PBEsol ΔSCF on r2SCAN+rVV10 geometries gives an N atom (in a molecule with no bond to the surface; bonded to 2 C and Si; accepting an H bond from O; one of 2 alike) of intact adsorbed SiMe2(NMe2)2 on a-SiO₂ functionalized with OH at 4.1 groups/nm² (coverage 0.69 per nm²) (remark: its lab check passed, but had no case like this; one small patch, and a learned potential made the glass; the surface is metastable, as it has a lower form) a N 1s binding energy (referenced to the vacuum level of the adsorbate-free surface, calibrated to one measured line) of 404.81 eV.
PBEsol ΔSCF on r2SCAN+rVV10 geometries gives a surface N atom (bonded to 2 H and Si, and to Al of the adsorbate; donating an H bond to N; level with the adsorbate-free surface's top heavy atom) beside intact adsorbed AlMe2(OiPr) on β-Si3N4(0001) with 6.0 NH2 and 6.0 NH per nm² (coverage 0.67 per nm²) (remark: its lab check passed, but had no case like this) a N 1s binding energy (referenced to the vacuum level of the adsorbate-free surface, calibrated to one measured line) of 402.83 eV and a ΔE_B(N 1s) relative to the substrate line of 2.28 eV.
PBEsol ΔSCF on r2SCAN+rVV10 geometries gives an N atom (in C8H25HfN4; bonded to H, 2 C and Hf; donating an H bond to O) of reacted Hf(NMe2)4 (turned into C8H25HfN4 (with H from the slab, on Hf and O)) on a-HfO₂ functionalized with OH at 6.7 groups/nm² (coverage 0.84 per nm²) (remark: its lab check passed, but had no case like this; one small patch, and a learned potential made the glass; other products may be lower) a N 1s binding energy (referenced to the vacuum level of the adsorbate-free surface, calibrated to one measured line) of 404.43 eV.